Simulation summary

With LDA, we obtain for ordered BeTe₀.₅S₀.₅ in P4̄m2, #115 (remark: doubtful: it includes the strain energy of another functional's geometry) an energy relative to the composition-weighted average of BeTe and BeS in their F4̄3m forms of 98.79 meV atom⁻¹.

With GGA-PBEsol, we obtain for vanadium molybdenum carbide (VMoC) in I4̄m2, #119 a lowest q = 0 optical phonon frequency ν_opt (minus sign if imaginary) of 155.8 1/cm, a phonon-limited in-plane resistivity ρ_ab at 300 K of 33.52 μΩ cm, an e-ph resistivity at 300 K (I ∥ c) of 115.7 μΩ cm, an e-ph coupling constant of 0.552 and an electron MFP at 300 K of 2.891 nm.

Calculations on scandium aluminum nitride (ScAl₂N₃) in P3m1, #156 with GGA-PBE yield an average volume per atom of 12.0 Å³/atom.

With GGA-PBEsol, we obtain for cadmium telluride (CdTe) an a-axis lattice constant of 6.492 Å, a calculated density of 5.826 g/cm^3, a mean NN distance of 2.811 Å, a shortest Cd–neighbor distance in the first coordination shell of 2.811 Å and a distance from cadmium to the furthest atom in its first coordination sphere of 2.811 Å. As measured, it has a = 6.481 Å (cubic) and a density of 5.8544 g/cm³ (cubic, single crystal, 298 K).

With GGA-PBEsol, we obtain for bct In (at 2 GPa) a calculated density of 7.766 g/cm^3, a mean NN distance of 3.242 Å and a volume change of -4.076 %. Measurements on In (I4/mmm) at ambient pressure find a density of 7.28 g/cm³ (298 K, from structural data).

Calculations on half-Heusler HfNiSi (at 4 GPa) with PET-OMat-S (machine-learned potential) (remark: without LO-TO splitting) yield a top zone-centre optical mode of 317 1/cm.

With GLLB-SC, we obtain for GeC in R3̄m, #166 (+1.2% uniaxial strain along [0001]) a calculated electronic band gap of 0.72 eV.

With r²SCAN+rVV10, we obtain for ordered MgS₀.₅Te₀.₅ in P4̄m2, #115 an average volume per atom of 27.4 Å³/atom.